First-principles data

Compound	Symmetry	System	Functional	Remark	Result	observed
B8 BaO(11-20) slab	-	t_film = 3.7 Å	r²SCAN	-	EA 0.60 eV	BaO (Fm-3m): electron affinity 1 eV (single crystal, approximate value, optical)
ordered Cd0.75Zn0.25Te	I-42m	-	Stillinger-Weber (force field)	-	V/N 32.5 Å³/atom	-
SnMg4SiO8	C2/m	neutral O self-interstitial (O_i), relative to the pure elements, supercell of 28 atoms	GGA-PBEsol	-	E_form 1.32 eV	-
Cd2PbRbCsSe4	Cm	-	rSCAN	doubtful: it includes the strain energy of another functional's geometry	energy relative to the composition-weighted average of Rb2PbCd2Se4 and Cs2PbCd2Se4 in their C2/m forms 2.085 meV/atom	-
Zr5Ga4	P63/mcm	Ta substituting for Zr (14-fold site), 1 in 20	SevenNet-0 (machine-learned potential)	-	substitutional energy 0.44 eV	-
Al2CuPd	P4/mmm	neutral Al vacancy defect (Vac_Al), 32-atom supercell	HSE	-	electronic density of states near the Fermi level (within about 0.4 eV) 0.210 states/eV per atom	-
AgRh4La2As3	P-4m2	neutral Ag-on-La antisite defect (Ag_La), 30-atom supercell	r²SCAN	-	electronic density of states near the Fermi level (within about 0.4 eV) 0.511 states/eV per atom	-
ScOI	-	S on the O site (S_O) (site 2 of 2) in a sheet, site fraction 1/8	HSE	-	calculated largest spacing between adjacent energy levels near the Fermi level 3.035 eV; calculated occupied-unoccupied gap 3.035 eV	-
Al2Mo3C	P4132	O on the C site (O_C), site fraction 1/4	MS0	doubtful: it includes the strain energy of another functional's geometry	substitutional energy -1.51 eV	-
MgZn7S4Se4	P1	neutral Zn vacancy (site 4 of 7), 32-atom cell	r²SCAN	doubtful: the moment doesn't fit the electron count, so bands are partly filled on this k-mesh	calculated largest spacing between adjacent energy levels near the Fermi level 2.086 eV; calculated occupied-unoccupied gap 0.000 eV	-
4H-PbI2	P63mc	sheet, 1 layer	r²SCAN+D3(BJ)	-	energy of cleavage 0.16 J/m2	-
Ti3Cu4Al2	P-3m1	Ga substituting for Al, 1 in 8	r²SCAN	-	substitutional energy 0.18 eV	-
AlWTa2C2	P3m1	-	N12	-	electronic density of states near the Fermi level (within about 0.4 eV) 0.415 states/eV per atom	-
corundum-type V2O3	-	-	r²SCAN+D3(BJ)	-	electronic density of states near the Fermi level (within about 0.2 eV) 0.516 states/eV per atom; DOS spin polarization near EF 100 %; maximum local spin moment 1.654 μB	ordered moment 1.2 μB (for V)
MoZrTi2Te8	-	2D sheet	HSE12s	-	maximum local spin moment 2.326 μB	-
AlGaIn2Te4(100) slab	I-42m	t_film = 4.1 Å	r²SCAN	-	ionization potential (IP) 5.35 eV	-